Within scattering in proportion to the density of states in r2SCAN, PbSnI4 [P21/m] (temperature: 300, doping: 20) is found to have a Seebeck coefficient at room temperature and an electron concentration of 10²⁰ cm⁻³ with a scattering rate proportional to the density of states of -143 uV/K and a Seebeck coefficient α at room temperature for 10²⁰ cm⁻³ hole doping with relaxation time τ ∝ 1/DOS of 122 uV/K. Within scattering in proportion to the density of states in r2SCAN with spin-orbit coupling, KZn4AsP2 [No. 166] (temperature: 300, doping: 20) is found to have a Seebeck coefficient at room temperature and an electron concentration of 10²⁰ cm⁻³ with a scattering rate proportional to the density of states of -177 uV/K and a Seebeck coefficient α at room temperature for 10²⁰ cm⁻³ hole doping with relaxation time τ ∝ 1/DOS of 59 uV/K. La4AsP3 [Pm-3m] (temperature: 300, doping: 20) was studied in scattering in proportion to the density of states in PBEsol with spin-orbit coupling, where its Seebeck coefficient at room temperature and an electron concentration of 10²⁰ cm⁻³ with a scattering rate proportional to the density of states equals -61 uV/K and its Seebeck coefficient α at room temperature for 10²⁰ cm⁻³ hole doping with relaxation time τ ∝ 1/DOS equals -13 uV/K. Within scattering in proportion to the density of states in r2SCAN, KBaP [No. 216] (temperature: 300, doping: 20) is found to have a Seebeck coefficient at room temperature and an electron concentration of 10²⁰ cm⁻³ with a scattering rate proportional to the density of states of -48 uV/K and a Seebeck coefficient α at room temperature for 10²⁰ cm⁻³ hole doping with relaxation time τ ∝ 1/DOS of 340 uV/K.